Calculated properties

non-polar orthorhombic (Pbcn) HfO2 with Gd on 6.25% of the cation sites and compensating vacancies on 1.56% of the O sites, clamped to the polar phase's (001) plane at -2% biaxial strain, in its own lowest orientation, one quasi-random Hf30Gd2O63 cell by r2SCAN+rVV10 -> effective coordination number around Gd 5.7, mean interatomic distance from Gd to its bonded neighbors 2.273 Å, effective coordination number around Hf 5.7, mean interatomic distance from Hf to its bonded neighbors 2.072 Å, effective coordination number around O 2.9, mean interatomic distance from O to its bonded neighbors 2.078 Å
polar orthorhombic (Pca21) HfO2 with Gd on 12.5% of the cation sites and compensating vacancies on 3.12% of the O sites, clamped to the polar phase's (001) plane at +2% biaxial strain, in its own lowest orientation, one quasi-random Hf28Gd4O62 cell by r2SCAN+rVV10 -> effective coordination number around Gd 6.8, mean interatomic distance from Gd to its bonded neighbors 2.332 Å, effective coordination number around Hf 6.4, mean interatomic distance from Hf to its bonded neighbors 2.130 Å, effective coordination number around O 3.3, mean interatomic distance from O to its bonded neighbors 2.144 Å